Computed values

r²SCAN gives Zn replacing Hf in HfZrO4 (hafnium zirconium oxide) [Pc] (overall spin moment 0 μB when the defect charge is 0, 1 μB when it is -1) (remark: one charge is never the lowest (negative U); one vibration describes it poorly; from an extrapolated curve; such values missed their lab check) a Huang Rhys factor (charge 0, from the geometry of charge -1) of 26 and a Huang Rhys factor (charge -1, from the geometry of charge 0) of 140.

HISS gives As replacing O in ZnO (zinc oxide) (total magnetic moment 0 μB for q = +5 and 1 μB for q = +4, metastable configuration at q = +5) (remark: it has rearranged away from the named sites; one charge is never the lowest (negative U); the same atoms are lower as another defect; an unsure charge correction; one vibration describes it poorly; such values missed their lab check) a Huang Rhys factor (charge +5, from the geometry of charge +4) of 63, an effective phonon energy (charge +5, along the +5/+4 configuration coordinate) of 39 meV and an effective phonon energy (charge +4, along the +5/+4 configuration coordinate) of 18 meV.

HISS predicts that the Be-vacancy pair (Be_{Ga}–V_{As}) in GaAs (gallium arsenide) (net moment 1 μB in the +1 state and 0 μB in the 0 state, metastable atomic configuration in the +1 and 0 states) (remark: one charge is never the lowest (negative U); one vibration describes it poorly; from an extrapolated curve; such values missed their lab check) has a Huang Rhys factor (charge +1, from the geometry of charge 0) of 84.

HISS gives the Ga-H pair (Ga_{Al}–H_{i}) in alpha-Al2O3 (total magnetic moment 0 μB for q = +1 and 1 μB for q = 0, metastable configuration at q = +1) (remark: one charge is never the lowest (negative U); one vibration describes it poorly; from an extrapolated curve; such values missed their lab check) a Huang Rhys factor (charge 0, from the geometry of charge +1) of 58.

HSE06 predicts that B replacing Be in α-BeO (overall spin moment 0 μB when the defect charge is +1, 1 μB when it is 0) (remark: one charge is never the lowest (negative U); one vibration describes it poorly; such values missed their lab check) has a Huang Rhys factor (charge +1, from the geometry of charge 0) of 35, an effective phonon energy (charge +1, along the +1/0 configuration coordinate) of 109 meV, an effective phonon energy (charge 0, along the +1/0 configuration coordinate) of 73 meV and an emission width at 0 K (hole capture at charge 0) of 0.98 eV.

HISS predicts that H in an interstitial position in cubic O3Sc2 (overall spin moment 0 μB when the defect charge is +1, 1 μB when it is 0) (remark: one charge is never the lowest (negative U); one vibration describes it poorly; such values missed their lab check) has a Huang Rhys factor (charge +1, from the geometry of charge 0) of 57, an effective phonon energy (charge +1, along the +1/0 configuration coordinate) of 101 meV and an effective phonon energy (charge 0, along the +1/0 configuration coordinate) of 69 meV.

r²SCAN predicts that an O self-interstitial in MgO (magnesium oxide) (overall spin moment 1 μB when the defect charge is -1, 0 μB when it is -2) (remark: one charge is never the lowest (negative U); one vibration describes it poorly; such values missed their lab check) has a Huang Rhys factor (charge -1, from the geometry of charge -2) of 49, an effective phonon energy (charge -1, along the -1/-2 configuration coordinate) of 38 meV, a Huang Rhys factor (charge -2, from the geometry of charge -1) of 50 and an effective phonon energy (charge -2, along the -1/-2 configuration coordinate) of 48 meV.

HSE06 predicts that the F-Mg pair (F_{O}–Mg_{Si}) in α-quartz O2Si [P3_221] (overall spin moment 0 μB when the defect charge is +1, 1 μB when it is 0) (remark: it has rearranged away from the named sites; one vibration describes it poorly; from an extrapolated curve; such values missed their lab check) has a Huang Rhys factor (charge +1, from the geometry of charge 0) of 41.

r²SCAN predicts that the Al-O pair (Al_{Ga}–O_{i}) in InGaZnO4 (indium gallium zinc oxide) [P2/m] (ordered cations, spin moment of 0 μB in the +2 charge state and 1 μB in the +1 charge state) (remark: one charge would lose its carrier to a band; one vibration describes it poorly; from an extrapolated curve; such values missed their lab check) has a Huang Rhys factor (charge +2, from the geometry of charge +1) of 18 and a Huang Rhys factor (charge +1, from the geometry of charge +2) of 120.

HISS gives Al on B's site in h-BN [P63/mmc] (net spin 0 μB at charge 0 and 1 μB at charge -1) (remark: one charge is never the lowest (negative U); one vibration describes it poorly; such values missed their lab check) a Huang Rhys factor (charge 0, from the geometry of charge -1) of 71, an effective phonon energy (charge 0, along the 0/-1 configuration coordinate) of 28 meV, an effective phonon energy (charge -1, along the 0/-1 configuration coordinate) of 27 meV and an emission width at 0 K (hole capture at charge -1) of 0.58 eV.

DD-r2SCAN gives Te replacing O in bixbyite In2O3 [Ia-3] (total magnetic moment 1 μB for q = +3 and 0 μB for q = +2, metastable configuration at q = +3) (remark: it has rearranged away from the named sites; one charge is never the lowest (negative U); one vibration describes it poorly; such values missed their lab check) a Huang Rhys factor (charge +3, from the geometry of charge +2) of 55, an effective phonon energy (charge +3, along the +3/+2 configuration coordinate) of 15 meV, a Huang Rhys factor (charge +2, from the geometry of charge +3) of 82, an effective phonon energy (charge +2, along the +3/+2 configuration coordinate) of 11 meV and an emission width at 0 K (electron capture at charge +3) of 0.35 eV.

HSE06 predicts that the Si-H pair (Si_{Hf}–H_{i}) in monoclinic HfO2 (overall spin moment 1 μB when the defect charge is 0, 0 μB when it is -1) (remark: one charge is never the lowest (negative U); one vibration describes it poorly; such values missed their lab check) has a Huang Rhys factor (charge 0, from the geometry of charge -1) of 18, an effective phonon energy (charge 0, along the 0/-1 configuration coordinate) of 128 meV, a Huang Rhys factor (charge -1, from the geometry of charge 0) of 48 and an effective phonon energy (charge -1, along the 0/-1 configuration coordinate) of 54 meV.

HSE06 gives H in an interstitial position in molybdenite (MoS2) [P6_3/mmc] (overall spin moment 0 μB when the defect charge is +1, 1 μB when it is 0) (remark: one vibration describes it poorly; such values missed their lab check) a Huang Rhys factor (charge +1, from the geometry of charge 0) of 11, an effective phonon energy (charge +1, along the +1/0 configuration coordinate) of 66 meV, a Huang Rhys factor (charge 0, from the geometry of charge +1) of 5.5 and an effective phonon energy (charge 0, along the +1/0 configuration coordinate) of 61 meV.

HSE06 gives F replacing O in alpha-quartz GeO2 (overall spin moment 0 μB when the defect charge is +1, 1 μB when it is 0) (remark: one charge is never the lowest (negative U); one vibration describes it poorly; such values missed their lab check) a Huang Rhys factor (charge +1, from the geometry of charge 0) of 84, an effective phonon energy (charge +1, along the +1/0 configuration coordinate) of 27 meV, an effective phonon energy (charge 0, along the +1/0 configuration coordinate) of 21 meV and an emission width at 0 K (hole capture at charge 0) of 0.56 eV.